Computed values

Q: What does r²SCAN give for an O atom (bonded to 1 In, 1 Ga and 1 Zn; 3.41 Å from the defect) at interstitial H (charge -1; as H on metal; nearest metals Ga at 1.6 Å, Zn at 2.9 Å, Ga at 3.2 Å, In at 3.2 Å and Ga at 3.3 Å) in amorphous InGaZnO4 (remark: not checked against measurements; a learned potential made the glass; usually not the lowest form at this charge; without the cell's charged background, about 0.2 eV higher per unit of positive charge; with the core hole its sign may differ)?
A: The initial-state O 1s core-level shift (CLS) from the mean O binding energy in the defect-free film is 0.17 eV and the initial-state chemical shift of the O 1s XPS binding energy from the same atom's defect-free value is 0.10 eV.